Q: What does DFT (r2SCAN) give for In2Pt3PdLa2 [P3m1]?
A: The La 5d PDOS at E_F (states/eV/La atom) is 0.52, the La 4f PDOS at E_F (states/eV/La atom) is 0.071, the Pd 4d PDOS at E_F (states/eV/Pd atom) is 0.14, the Pt 5d PDOS at E_F (states/eV/Pt atom) is 0.17, the In 5s PDOS at E_F (states/eV/In atom) is 0.052 and the In 5p PDOS at E_F (states/eV/In atom) is 0.62.

Task: estimate the r²SCAN+rVV10 result for La4P2SeBr [P2/m].
Answer: La 5d PDOS at E_F (states/eV/La atom) 0.65, La 4f PDOS at E_F (states/eV/La atom) 0.11, P 3p PDOS at E_F (states/eV/P atom) 0.049, Se 4p PDOS at E_F (states/eV/Se atom) 0.062 and Br 4p PDOS at E_F (states/eV/Br atom) 0.041

Q: What does DFT (r2SCAN) give for Sc4NiRh3 [P4/mmm]?
A: The Sc 3d PDOS at E_F (states/eV/Sc atom) is 0.33, the Ni 3d PDOS at E_F (states/eV/Ni atom) is 0.63 and the Rh 4d PDOS at E_F (states/eV/Rh atom) is 0.31.

Task: estimate the r²SCAN+U result for RhNiCuO4 [Imma].
Answer: Cu 3d PDOS at E_F (states/eV/Cu atom) 0.35, Ni 3d PDOS at E_F (states/eV/Ni atom) 0.098, Rh 4d PDOS at E_F (states/eV/Rh atom) 0.78 and O 2p PDOS at E_F (states/eV/O atom) 0.21

Task: estimate the DFT (r2SCAN) result for Co2Fe3 [P4/mmm].
Answer: Fe 3d PDOS at E_F (states/eV/Fe atom) 0.34 and Co 3d PDOS at E_F (states/eV/Co atom) 0.14

Task: estimate the DFT (r2SCAN) result for Zr2Ru5B4 [Pbam].
Answer: Zr 4d PDOS at E_F (states/eV/Zr atom) 0.39, Ru 4d PDOS at E_F (states/eV/Ru atom) 0.47 and B 2p PDOS at E_F (states/eV/B atom) 0.15

Task: estimate the DFT (r2SCAN) result for AlAgLi [P3m1].
Answer: Ag 4d PDOS at E_F (states/eV/Ag atom) 0.042 and Al 3p PDOS at E_F (states/eV/Al atom) 0.38

Q: What does DFT (r2SCAN) give for AlPt2CaSi [I-4m2]?
A: The Ca 3d PDOS at E_F (states/eV/Ca atom) is 0.34, the Pt 5d PDOS at E_F (states/eV/Pt atom) is 0.25, the Al 3p PDOS at E_F (states/eV/Al atom) is 0.35 and the Si 3p PDOS at E_F (states/eV/Si atom) is 0.43.